DFT results

trigonal ordered Sc<sub>0.5</sub>In<sub>0.5</sub>N (#164) / GGA-PBE / hole mass (harmonic mean over directions): 0.414 m_e
hexagonal potassium beryllium antimonide KBeSb (#194) / LAK / hole mass (harmonic mean over directions): 0.290 m_e
tetragonal rubidium silver sulfide RbAgS (#129) / GGA-PBEsol (remark: doubtful) / hole mass (harmonic mean over directions): 0.848 m_e
tetragonal strontium zirconium titanium oxide Sr<sub>2</sub>ZrTiO<sub>6</sub> (#124) / GGA-PBEsol (remark: doubtful) / hole mass (harmonic mean over directions): 2.208 m_e
orthorhombic Al<sub>5</sub>As<sub>2</sub>P<sub>2</sub>Sb (#44) / LDA (remark: doubtful) / hole mass (harmonic mean over directions): 0.397 m_e
tetragonal calcium zirconium titanium oxide Ca<sub>2</sub>ZrTiO<sub>6</sub> (#123) / GGA-PBEsol (remark: doubtful) / hole mass (harmonic mean over directions): 1.269 m_e
Be4I5Br3 (P1) / PBE+D3(BJ) / hole mass (harmonic mean over directions): 2.668 m_e
orthorhombic ordered Zr<sub>0.25</sub>Ti<sub>0.75</sub>O<sub>2</sub> (#65), strained +4.5% in shear between [100] and [010] / r2SCAN+D3(BJ)-ATM / hole mass (harmonic mean over directions): 2.935 m_e / energy relative to the unstrained cell: 3.117 meV/atom / shear stress: 2.059 GPa
vanadium molybdenum oxide V<sub>2</sub>MoO<sub>8</sub>, 2D slab, +1% uniaxial strain along the shortest lattice vector, other dimensions fixed / GGA-PBEsol / hole mass (harmonic mean over directions): 6.965 m_e
orthorhombic GeO<sub>8</sub>Si<sub>2</sub>Sn (#71), +2% uniaxial strain parallel to [100] / r²SCAN / hole mass (harmonic mean over directions): 1.333 m_e / energy relative to the unstrained cell: 4.974 meV/atom / uniaxial stress, positive in tension: 8.774 GPa
TlReS4 (I41/amd) / GGA-PBE / hole mass (harmonic mean over directions): 0.796 m_e
rhombohedral scandium zinc indium oxide ScZnInO<sub>4</sub> (#160), ε<sub>biax</sub> = +1.5% in the (11-20) plane / GGA-PBEsol (remark: doubtful) / hole mass (harmonic mean over directions): 1.802 m_e